DFT results

Calculations on Zn substituting for Ni at the (011) twin boundary in MnP-type NiSi (one solute atom per 0.66 nm²) with RPBE (remark: not checked against measurements) yield a minimum segregation energy over all sites, relative to a substitutional site in bulk NiSi (negative if bound) of -0.53 eV.